Formula  Symmetry  System  Method  Remark  Result
ordered Mg0.5Zn0.5Se  P-4m2  antimony-on-magnesium substitution, an ordered alloy, with the pure elements as reservoirs  r²SCAN+rVV10 with HSE06 band edges  not checked against measurements  formation energy ΔEf with the Fermi level at the center of the bandgap 3.79 eV; favored charge state for the Fermi level at the gap center 1 e
ordered ZnSe0.25S0.75  P-43m  gold interstitial, an ordered alloy, with the pure elements as reservoirs  rev-vdW-DF2 with HSE06 band edges  a lower state may be missing; not checked against measurements  formation energy ΔEf with the Fermi level at the center of the bandgap 2.52 eV; favored charge state for the Fermi level at the gap center 1 e
ordered AlSb0.5As0.5  P-4m2  palladium-on-aluminum substitution, an ordered alloy, with the pure elements as reservoirs  rev-vdW-DF2 with HSE06 band edges  not checked against measurements  formation energy ΔEf with the Fermi level at the center of the bandgap 1.60 eV; favored charge state for the Fermi level at the gap center 0.00 e
ordered Ga0.875Al0.125As  F-43m  hydrogen-on-arsenic substitution, an ordered alloy, on the 16e site with 4 Ga neighbours at a mean 2.46 Å, with the pure elements as reservoirs  DFT-HSE06  not checked against measurements  formation energy ΔEf with the Fermi level at the center of the bandgap 3.35 eV; favored charge state for the Fermi level at the gap center 0.00 e; formation energy E_f of the defect with charge +2 for a Fermi level at the top of the valence band 2.09 eV; formation energy E_f of the defect with charge 0 for a Fermi level at the top of the valence band 3.35 eV; formation energy E_f of the defect with charge -2 for a Fermi level at the top of the valence band 5.61 eV
zinc-blende BP  F-43m  erbium-on-boron substitution, with the pure elements as reservoirs  DFT-HSE06  not converged with the cell's size; the guest's 4f shell is frozen; not checked against measurements  formation energy ΔEf with the Fermi level at the center of the bandgap 5.26 eV; favored charge state for the Fermi level at the gap center 0.00 e; formation energy E_f of the defect with charge +1 for a Fermi level at the top of the valence band 4.97 eV; formation energy E_f of the defect with charge 0 for a Fermi level at the top of the valence band 5.26 eV
ordered Ga0.75Al0.25P  P-43m  yttrium-on-aluminum substitution, an ordered alloy, with the pure elements as reservoirs  DFT-HSE06  a hybrid suits this metal reservoir poorly; not checked against measurements  formation energy ΔEf with the Fermi level at the center of the bandgap 0.33 eV; favored charge state for the Fermi level at the gap center 0.00 e; formation energy E_f of the defect with charge 0 for a Fermi level at the top of the valence band 0.33 eV
luzonite Ga3AlAs4  P-43m  Ti on Ga's site, an ordered alloy, with the pure elements as reservoirs  r²SCAN with HSE06 band edges  not checked against measurements  formation energy ΔEf with the Fermi level at the center of the bandgap 0.43 eV; favored charge state for the Fermi level at the gap center 0.00 e
cubic Sc2O3  -  rhodium-on-scandium substitution, on the 8a site with 6 O neighbours at a mean 2.12 Å, with the pure elements as reservoirs  rev-vdW-DF2 with HSE06 band edges  not checked against measurements  formation energy ΔEf with the Fermi level at the center of the bandgap 7.61 eV; favored charge state for the Fermi level at the gap center 0.00 e
zinc-blende ZnSe  -  silver interstitial, with the pure elements as reservoirs  r²SCAN with HSE06 band edges  a lower state may be missing; not checked against measurements  formation energy ΔEf with the Fermi level at the center of the bandgap 1.59 eV; favored charge state for the Fermi level at the gap center 1 e
B1 PbSe  -  potassium interstitial, with the pure elements as reservoirs  rev-vdW-DF2 with HSE06 band edges  a lower state may be missing; the guest may have taken a host atom's site; not checked against measurements  formation energy ΔEf with the Fermi level at the center of the bandgap 0.79 eV; favored charge state for the Fermi level at the gap center 1 e
ZrSiO4  I4_1/amd  titanium-on-silicon substitution, with the pure elements as reservoirs  rev-vdW-DF2 with HSE06 band edges  not checked against measurements  formation energy ΔEf with the Fermi level at the center of the bandgap 0.12 eV; favored charge state for the Fermi level at the gap center 0.00 e
ordered Mg0.125Zn0.875Se  F-43m  titanium interstitial, an ordered alloy, with the pure elements as reservoirs  r²SCAN with HSE06 band edges  a lower state may be missing; not checked against measurements  formation energy ΔEf with the Fermi level at the center of the bandgap 0.91 eV; favored charge state for the Fermi level at the gap center 2 e